Crystal, Space group, Functional, Result, measured
calcite-type ScBO3, R-3c, HSE06, calculated E_g^dir 6.29 eV; theoretical density 3.44 g/cm^3; energy relative to competing phases -20 meV/atom, density 3.45 g/cm³ (calcite type)
KNaCu6S4, C2/m, HSE06, calculated E_g^dir 1.56 eV, -
K2BaYSe3Br, P21/m, HSE06, calculated E_g^dir 2.83 eV, -
schiavinatoite (NbBO4), -, HSE06, calculated E_g^dir 4.31 eV; calculated energy gap including spin-orbit interaction 4.28 eV, -